Ti₂In₂N(112̄0) surface (R3̄m, #166), 9.4 Å film by PBEsol → DOS within ~0.2 eV of EF 0.557 states/eV per atom
LaScP₂, thin (112̄0)-oriented layer, about 12 Å thick (on the ordered crystal's own axes) by PBEsol → DOS within ~0.2 eV of EF 0.277 states/eV per atom
MnFe₃PtNi₃ (P4mm, #99) by r2SCAN → DOS within ~0.2 eV of EF 0.676 states/eV per atom, spin polarization near the Fermi level -58.95 %, largest atomic spin magnetic moment 3.700 μ_B
ScPtAgZn (F-43m), (110) surface, 6.8 Å film by HSE06 → DOS within ~0.2 eV of EF 0.490 states/eV per atom